RPBE run on CoSi (P213), Ni on Co's site (remark: not checked against measurements) finished: formation energy relative to the most stable Ni site in the extreme Co-rich limit, where a native defect has zero formation energy = 0.37 eV, formation energy relative to the most stable Ni site in the extreme Si-rich limit, where a native defect has zero formation energy = 0.00 eV, defect formation energy relative to the lowest-energy Ni site, with chemical potentials halfway between their extremes = 0.00 eV